Ti3SiO8 (P2/m), -1.2% biaxial strain in the (001) plane / HSE03 / calculated band gap 2.78 eV